DFT results

Q: What does r2SCAN meta-GGA give for BaFeN₃ (#63)?
A: The net magnetization is 0.00 μB/atom.